transition-state theory on HSE06-D3(BJ)//r2SCAN+rVV10 gives the reaction Ru(PhEt)(Et-chd) → Ru(PhEt)* + Et-chd (Ru(PhEt)(Et-chd) = (1-ethyl-1,4-cyclohexadiene)(ethylbenzene)ruthenium) at a full inhibitor layer of trimethoxy(propyl)silane (bound by Si(nPr)(OMe)3 + H* → SiC5H13O2* + CH4O; 2.8 per nm²) on amorphous SiO2 with 4.1 OH/nm² (10 Pa gas pressure, 1.45 nm² cell) (remark: not checked against measurements; crowded by its periodic images; from a constrained structure, not a true saddle; one patch of a glass that a learned potential made; the final products' energy is unknown; the slab has a lower form; with estimated vibrations) a common logarithm of the net per-site reaction rate in s⁻¹ at 150 °C, competition from other reactions ignored of -67.5, a common logarithm of the net per-site reaction rate in s⁻¹ at 250 °C, competition from other reactions ignored of -55.0 and a common logarithm of the net per-site reaction rate in s⁻¹ at 350 °C, competition from other reactions ignored of -46.5.
LAK + Landauer transport gives an hcp Ru bicrystal interface, asymmetric 55° grain boundary, plane pair (-11 7 4 1)/(-3 4 -1 -6) (remark: the same calculation in r2SCAN missed its lab check) an ASR (area-specific resistance) of 0.842 fΩ m², a mean electron reflectivity seen from the (-11 7 4 1) grain of 53.8 %, a mean electron reflectivity seen from the (-3 4 -1 -6) grain of 60.9 % and a Landauer conductance per unit cross-sectional area of 0.6811 ×10¹⁵ S/m².